orthorhombic BaEr2CoO5 [Immm] was studied in r²SCAN+U, where its elastic constant (C11) equals 297 GPa, its elastic constant (C12) equals 55.4 GPa, its elastic constant (C13) equals 119 GPa, its elastic constant (C22) equals 297 GPa, its elastic constant (C23) equals 74.2 GPa and its elastic constant (C33) equals 253 GPa.
eta2-CuAl was studied in r2SCAN meta-GGA, where its elastic constant (C46) equals 8.6 GPa.
monoclinic Nb2CoGe [P2_1/m] was studied in r2SCAN meta-GGA, where its elastic constant (C11) equals 325 GPa, its elastic constant (C12) equals 103 GPa, its elastic constant (C13) equals 102 GPa, its elastic constant (C22) equals 281 GPa, its elastic constant (C23) equals 167 GPa and its elastic constant (C33) equals 240 GPa.
Within r2SCAN meta-GGA, Pd6CuIn5 [Immm] is found to have an elastic constant (C44) of 61.3 GPa, an elastic constant (C55) of 10.2 GPa and an elastic constant (C66) of 64.0 GPa.
Within r2SCAN meta-GGA, CeCuSe2 [P21/c] is found to have an elastic constant (C46) of -3.0 GPa.
monoclinic K3SiSe3 [C2/m] was studied in r²SCAN+rVV10, where its elastic constant (C44) equals 17.5 GPa, its elastic constant (C55) equals 17.3 GPa, its elastic constant (C66) equals 9.0 GPa, its elastic constant (C15) equals 5.3 GPa, its elastic constant (C25) equals -0.2 GPa and its elastic constant (C35) equals 3.8 GPa.
Within r²SCAN+rVV10, monoclinic C14H12N2O2 [Pc] is found to have an elastic constant (C11) of 24.2 GPa, an elastic constant (C12) of 8.0 GPa, an elastic constant (C13) of 8.5 GPa, an elastic constant (C22) of 14.5 GPa, an elastic constant (C23) of 10.9 GPa and an elastic constant (C33) of 18.5 GPa.
C8H7EuO9S [P-1] was studied in r²SCAN+rVV10, where its elastic constant (C44) equals 10.6 GPa, its elastic constant (C55) equals 19.0 GPa, its elastic constant (C66) equals 15.1 GPa, its elastic constant (C14) equals -2.5 GPa, its elastic constant (C15) equals 7.2 GPa and its elastic constant (C16) equals -3.6 GPa.
ErCu2In [Fm-3m] was studied in r2SCAN meta-GGA, where its elastic constant (C11) equals 144 GPa, its elastic constant (C12) equals 76.6 GPa and its elastic constant (C44) equals 57.5 GPa.
Within r2SCAN meta-GGA, monoclinic YMoN3 [C2/c] is found to have an elastic constant (C11) of 113 GPa, an elastic constant (C12) of 36.6 GPa, an elastic constant (C13) of 56.9 GPa, an elastic constant (C22) of 89.3 GPa, an elastic constant (C23) of 33.0 GPa and an elastic constant (C33) of 251 GPa.
orthorhombic La3NSe3 [Pnma] was studied in r²SCAN+rVV10, where its elastic constant (C11) equals 56.2 GPa, its elastic constant (C12) equals 49.7 GPa, its elastic constant (C13) equals 25.4 GPa, its elastic constant (C22) equals 117 GPa, its elastic constant (C23) equals 41.3 GPa and its elastic constant (C33) equals 93.8 GPa.
Within r2SCAN meta-GGA, cubic MnCoIrSi [F-43m] is found to have an elastic constant (C11) of 323 GPa, an elastic constant (C12) of 200 GPa and an elastic constant (C44) of 128 GPa.
Within r2SCAN meta-GGA, tetragonal LaIrGeSi2 [I4mm] is found to have an elastic constant (C11) of 221 GPa, an elastic constant (C12) of 68.0 GPa, an elastic constant (C13) of 77.4 GPa, an elastic constant (C33) of 221 GPa, an elastic constant (C44) of 61.4 GPa and an elastic constant (C66) of 64.0 GPa.
Within r2SCAN meta-GGA, orthorhombic Y3RhPd2 [Cmmm] is found to have an elastic constant (C44) of 32.5 GPa, an elastic constant (C55) of 32.0 GPa and an elastic constant (C66) of 39.4 GPa.
Within r²SCAN+rVV10, Ga2GeTe4 [I-4] (remark: elastically unstable) is found to have an elastic constant (C16) of 1.5 GPa.
Within r2SCAN meta-GGA, monoclinic Mg3HfTi2N6 [C2/m] is found to have an elastic constant (C11) of 486 GPa, an elastic constant (C12) of 105 GPa, an elastic constant (C13) of 71.4 GPa, an elastic constant (C22) of 482 GPa, an elastic constant (C23) of 71.5 GPa and an elastic constant (C33) of 422 GPa.